chlorinated monoclinic HfO2(-111), with 2.3 terminal Cl and 6.9 bridging Cl per nm², reaction Cl* + Hf(OtBu)4 → OtBu* + HfCl(OtBu)3 (Hf(OtBu)4 = tetrakis(tert-butoxo)hafnium), 1.31 nm² cell by optB88-vdW//r²SCAN+rVV10 (remark: not checked against measurements; includes the strain of a crowded layer) → final-state energy with products adsorbed, relative to reactants at infinite separation -1.39 eV, reaction energy to the fully separated products, referenced to the separated reactants -0.45 eV, byproduct desorption energy, E_des 0.94 eV